ωB97X-D3(BJ) gives the gas-phase silylation MoH2Cp2 + Si2Cl6 → MoH(SiCl3)Cp2 + SiHCl3 a r(Mo–H) of the reacting bond in the first reactant of 1.67 angstrom, a Mayer bond order in reactant 1 of the Mo–H bond involved in the reaction of 0.84, a Hirshfeld atomic charge on molybdenum in reactant 1 of 0.35 e, a r_Si–Si (reacting bond, reactant 2) of 2.31 angstrom, a Mayer bond order (MBO) of the second reactant's reacting Si–Si bond of 0.90 and a Hirshfeld charge q(Si) at the reaction centre of the second reactant of 0.24 e.

ωB97X-D3(BJ) gives the transition state of the gas-phase protolysis MoH2Cp2 + HN(CH3)2 → MoH(N(CH3)2)Cp2 + H2 (singlet path) a r(Mo–H) for the bond being broken of 2.52 angstrom, a Mayer bond order (MBO) of the Mo–H bond being broken of 0.70, a r(H–N) for the bond being broken of 1.07 angstrom, a Mayer bond order (MBO) of the H–N bond being broken of 0.78, a forming Mo–N bond length of 2.25 angstrom and a Mayer bond order of the forming Mo-N bond of 0.41.